Calculated properties

formula, symmetry, case, functional, computed minimum vertical band gap [eV]
Cu2Ga2SeTe3, "C2, monoclinic", -, HSE06, 1.297
B3NP2, "Imm2, orthorhombic", "+3% uniaxial strain along [010], other dimensions held", LDA, 0.892
AsBr4Sb3Te4, "Cm, monoclinic", -, DSH, 1.237
MgCdZn2S4, P-42m, -, DD-r2SCANH, 3.813